- monoclinic Fr₂Tl₃Br₅ in C2/m: r2SCAN+rVV10 electron effective mass m* 1.00 m0
- hexagonal BaAs in P-62m: r2SCAN+rVV10 electron effective mass m* 0.30 m0